Calculated properties

a perovskite superlattice with SrTiO$_{3}$ and BaTiO$_{3}$ layered parallel to the (110) plane (alternating 2 and 2 cation planes, zero stress) was studied in DFT-LDA (remark: not checked against measurements), where its total energy relative to the perovskite end members (0.5 SrTiO$_{3}$ + 0.5 BaTiO$_{3}$) equals 19.5 meV per formula unit.